ωB97M-V//PBE0-D3(BJ) predicts that the gas-phase reaction Al(iPr-amd)3 + H2O → Al(OH)(iPr-amd)2 + HiPr-amd (iPr-amd: N,N'-diisopropylacetamidinato) (remark: not checked against measurements; the barrier from the reactants' complex may be much higher) has a one-step barrier height in enthalpy at 298 K with respect to the free reactants of 48.9 kJ mol⁻¹, a Gibbs free energy of activation at 298 K and 1 bar (one step, relative to separated reactants) of 96 kJ mol⁻¹, a Gibbs free energy of activation at 500 K and 1 bar (one step, relative to separated reactants) of 129 kJ mol⁻¹ and a Gibbs free energy of activation at 700 K and 1 bar (one step, relative to separated reactants) of 162 kJ mol⁻¹. BEEF-vdW on rescaled rev-vdW-DF2 geometries predicts that Ti-doped Ir(111) (one substitutional Ti in the topmost layer) (remark: the same calculation in rev-vdW-DF2 missed its lab check on pure metals) has a Ti-for-Ir substitution energy vs. solid titanium and iridium of -2.31 eV and an impurity segregation energy, E(this site) − E(same site type 4.4 Å deep) of 0.30 eV. DFT (r2SCAN) gives ordered As-for-Si substitution (1 per 16 Si sites) in Si in Fd-3m (neutral Si₁₅As supercell, space group F-43m, uniaxial tension along [111], all other stress components relaxed) a ΔV/V0 at 1% tensile strain of 0.5 %, a ΔV/V0 at 2.5% tensile strain of 1.3 %, a ΔV/V0 at 5% tensile strain of 2.9 %, a ΔV/V0 at 7.5% tensile strain of 4.7 %, a ΔV/V0 at 10% tensile strain of 6.5 % and a ΔV/V0 at 12.5% tensile strain of 8.6 %. DFT (r2SCAN) predicts that an O atom (bonded to 3 In and 1 Ga; 2.73 Å from the defect) at an O vacancy (charge +2; the missing O was bonded to 2 In and 2 Ga; nearest metals In at 2.2 Å, Ga at 2.4 Å, In at 2.5 Å, Ga at 2.6 Å and Ga at 3.4 Å) in amorphous oxide of In and Ga in the atomic ratio 3:1 (remark: not checked against measurements; a learned potential made the glass; includes a lasting rearrangement of the glass; without the cell's charged background, about 0.2 eV higher per unit of positive charge; with the core hole its sign may differ) has an initial-state O 1s core-level shift (CLS) from the mean O binding energy in the defect-free film of 0.49 eV and a change in the atom's initial-state O 1s binding energy on introducing the defect of 0.48 eV.